Calculated properties

r2SCAN on HSE06 geometries predicts that Cr on Al's site in alpha-Al2O3 (R-3c) (charge +1, spin 1, about C1 symmetry, nucleus: Cr with 6 O at 1.84 to 1.96 Å, part of the defect and with the most spin) (remark: not checked against measurements) has a CQ(⁵³Cr) of -34.0 MHz.